Mn2ZnO6 [#162], at 300 K by r2SCAN+U -> cubic force at classical thermal amplitudes (% of harmonic) 16, four-phonon share of heat-carrying phonon scattering in per cent 7, tunnelling contribution as a percentage of thermal conductivity 5
Bi12FeO20 [I222], at 300 K by r2SCAN+U -> cubic force at classical thermal amplitudes (% of harmonic) 16, four-phonon share of heat-carrying phonon scattering in per cent 25, tunnelling contribution as a percentage of thermal conductivity 64